First-principles data

Formula, Symmetry, System, Functional, Remark, Result
alpha-quartz GeO2, "P3_121, No. 152", "point defect N_{O}, charge +1, spin 1, about C1 symmetry, nucleus: O with 2 Ge at 1.74 to 1.75 Å, 3.16 Å from the atom with the most spin", HSE06 hybrid DFT, "a lower, rearranged state exists", principal ¹⁷O hyperfine value (smallest in size) -1.42 MHz; principal ¹⁷O hyperfine value (middle in size) -1.49 MHz; principal ¹⁷O hyperfine value (largest in size) -4.66 MHz; core-polarization part of the isotropic ¹⁷O hyperfine coupling 0.63 MHz
H interstitial in amorphous In-Ga-Zn-O (In:Ga:Zn = 1:1:4), -, "charge state q = -1, hydroxyl with r(O–Zn) = 2.02, 2.14 Å, r(O–In) = 2.16 Å and r(H···O) = 1.85 Å to the next O", r2SCAN meta-GGA, a learned potential made the glass; this method's wavenumbers just missed their lab check, harmonic O-H stretch wavenumber 3340 cm-1; O-H bond length 0.984 Å; Bader charge of H 0.60 e
"amorphous Si3N4 with NH2 and NH surface densities of 4.3 and 4.3 nm⁻², respectively", -, "surface N atom (bonded to 4 Si; 4.0 Å below the adsorbate-free surface's top heavy atom) beside reacted NF3 (split into N2 (with N from the slab, with no bond to the surface), 2 × F (on Si) and HF (with H from the slab, with no bond to the surface)), θ = 0.86 nm⁻²", HSE06 ΔSCF on r2SCAN+rVV10 geometries, "its lab check passed, but had no case like this; one small patch, and a learned potential made the glass; the surface is metastable, as it has a lower form; other products may be lower", "core-level N 1s binding energy (from the vacuum level of the adsorbate-free surface, calibrated to one measured line) 401.91 eV; core-level N 1s binding-energy shift (relative to the substrate's own line) 0.84 eV"
CH3C(CH3)NCHCH* dissociation to CH3CCH3* + CHCHN* on NiSi2(111)-Si, -, -, optB88-vdW//rev-vdW-DF2, the same calculation in rev-vdW-DF2 missed its lab check, activation barrier from the adsorbed reactant 0.61 eV
diamond-cubic Ge, "Fd-3m, No. 227", "O_{i}-S_{Ge}, at the measured lattice, charge 0, atom: O with 2 Ge at 1.77 to 1.81 Å, part of the defect", r2SCAN ΔSCF, such values missed their lab check; one k-point can split like atoms by about 0.3 eV, core-level O 1s binding-energy shift (relative to interstitial O at charge 0) 0.30 eV; initial-state part of the O 1s shift (relative to interstitial O at charge 0) 0.32 eV; final-state (screening) part of the O 1s shift (relative to interstitial O at charge 0) -0.02 eV
anatase modification of TiO2, -, "(112) epilayer, biaxial strain -3%, SG C2/c, parent anatase axes, a ≤ b", DFT-LDA, the same calculation in PBEsol on the r2SCAN+rVV10 structure missed its lab check, optical permittivity along a 6.92; optical permittivity along b 6.92; optical permittivity along c 6.29
gaseous MoO(OMe)⁻, -, "triplet, anion of: methoxooxomolybdenum", r2SCAN-D4//ωB97X-D3(BJ), "the singlet is spin-contaminated, so the true gap is probably about twice this", electronic energy of the singlet relative to the triplet 0.11 eV
polar o-ZrO2 co-doped on the cation sublattice with La (6.25%) and Nb (6.25%), -, "cell and ions relaxed to zero stress, single Zr28La2Nb2O64 SQS cell", DFT-LDA, not checked against measurements, lattice constant a 5.231 Å; lattice constant b 5.052 Å; lattice constant c 5.064 Å
*SiHI3 → *SiI3 + *H on NbSi2(10-12) (Si-terminated), -, -, optB88-vdW//rev-vdW-DF2, not checked against measurements; an adsorbate has partly split, reaction energy (each species adsorbed separately) -0.39 eV
orthorhombic RhSi, "Pnma, No. 62", "(001)-oriented surface, outer planes as cut: Rh/Si/Si/Rh at depths of 0.0/0.9/1.7/2.6 Å, axes: 5.6 × 3.1 × 6.4 Å", rev-vdW-DF2, not checked against measurements, work function 4.82 eV
H2O2-induced oxidation in water of the Ge–Si linkage in a Ge(SiH3)3–SiH3 cluster representing SiGe, -, "+3 explicit H2O, 1 M etchant, 1-step oxidation", ωB97M-V/SMD//B3LYP-D4, this method missed its lab check, "electronic energy of the reactant complex relative to the separated reactants -22.3 kJ/mol; electronic energy of the transition state relative to the separated reactants (Ge-O forms, Si-O forms, Ge-Si breaks, O-O breaks and 3 H transfers) 69.1 kJ/mol; electronic energy of the product complex relative to the separated reactants -433.8 kJ/mol"
SiBr4 adsorbed on Si-terminated HfSi(210) (axes b < c < a), -, -, RPBE//rev-vdW-DF2, the same calculation in rev-vdW-DF2 missed its lab check, "adsorption energy (negative if bound) 0.11 eV; formation energy (against HBr(g), SiH4(g) and H2(g)) -2.52 eV"
amorphous phase of In-Ga-Zn-O with 1:3:6 cation stoichiometry, -, "In atom (neighbours O at 2.15, 2.18, 2.18, 2.18, 2.27 and 2.42 Å; nearest metal Zn at 3.14 Å; 2.69 Å from the defect) at interstitial H (charge +1; as a hydroxyl; nearest metals Zn at 2.5 Å, Zn at 2.7 Å, In at 2.7 Å, Zn at 2.7 Å and Ga at 2.8 Å)", r2SCAN meta-GGA, "not checked against measurements; a learned potential made the glass; includes a lasting rearrangement of the glass; without the cell's charged background, about 0.2 eV higher per unit of positive charge; with the core hole its sign may differ", initial-state In 1s binding-energy shift (relative to its element's mean in the defect-free film) 0.67 eV; initial-state In 1s binding-energy shift (relative to the same atom without the defect) 0.45 eV
gaseous CF3SF5, -, name: trifluoromethylsulfur pentafluoride, binary-encounter-Bethe (BEB) theory on Hartree-Fock orbitals with an ωB97M-V threshold, not checked against measurements; its ionization threshold is unsure, total electron-impact ionization cross section at 15 eV 0.0474 Å²; total electron-impact ionization cross section at 20 eV 0.368 Å²; total electron-impact ionization cross section at 30 eV 3.12 Å²; total electron-impact ionization cross section at 50 eV 7.16 Å²; total electron-impact ionization cross section at 70 eV 9.19 Å²; total electron-impact ionization cross section at 100 eV 10.4 Å²
clean Si(001)-2x1 with its in-plane lattice constant changed by +3.0%, -, "reaction SiHCl3(g) → SiHCl2* + Cl* (dissociative adsorption; the two halves go to the two atoms of one dimer) at whichever two nearby dimer atoms give the lowest path (bare Si and bare Si), periodic surface cell, 2.51 nm²", HSE06-D3(BJ)//r2SCAN+rVV10, not checked against measurements, adsorption energy before reaction (negative if bound) -0.52 eV; reaction energy (from the separated reactants to the product) -2.67 eV
gaseous SiH(NMe2)2, -, name: bis(dimethylamido)hydridosilicon, PBE0-D3(BJ)//ωB97X-D3(BJ), not checked against measurements, vertical ionization energy 6.69 eV; adiabatic ionization energy 5.51 eV; vertical electron affinity 0.15 eV; adiabatic electron affinity 0.92 eV; anion vertical detachment energy 1.81 eV